DFT results

Al6SbPAs4 (Cm)
functional: DFT-PBE
enthalpy of mixing ΔH_mix from the Imm2 end members Al₃PAs₂ and Al₃SbAs₂: 9.689 meV per atom